{"compound": "Ge3Se2I2", "space_group": "C2/m", "method": "r2SCAN+rVV10", "E_form [eV per atom]": -0.2}